First-principles data

Compound; Space group; System; Method; Result
Hf₄NH₅; R3m, no. 160; -; r2SCAN, intrinsic part, bands filled at 300 K; "collinear spin Hall conductivity from r2SCAN with spins parallel to the spin current 59 ħ/e S/cm; spin-Hall conductivity (SHC) at the r²SCAN level -894 ħ/e S/cm"
CsAcSiO₄; P2₁2₁2₁, no. 19; -; DFT-r2SCAN; B0 64 GPa
DyTa₃S₆; P6₃22, no. 182; temperature: 300; Boltzmann equation in r2SCAN; "r2SCAN direction-averaged lattice thermal conductivity κL at 300 K 11.2 W m⁻¹ K⁻¹; minimum principal component of κph(300 K) from the BTE at the r²SCAN level 5.38 W m⁻¹ K⁻¹; κL anisotropy (max/min) at 300 K from the r²SCAN phonon BTE 2.63; r2SCAN BTE mode-averaged phonon linewidth normalized by frequency at 300 K 0.31 %; Wigner coherence term as a fraction of the total lattice thermal conductivity at 300 K (r2SCAN, Boltzmann transport) 1.16 %"
Mg₂SeS; Pna2₁, no. 33; -; DFT-r2SCAN; B0 54 GPa
Zr₄Si₇ (001) surface; P4̄m2, no. 115; -; DFT-r2SCAN; surface energy 1.8 J/m2
Ag₂HgGeS₄; I4̄2m, no. 121; -; DFT-r2SCAN; magnetic moment 0.0 μB per atom
BeZn₈As₆; Pmma, no. 51; -; DFT-r2SCAN; ΔHf -0.2 eV atom⁻¹
La₇Mg₂N₈; P3̄m1, no. 164; -; DFT-PBEsol; V/N 17 Å³ per atom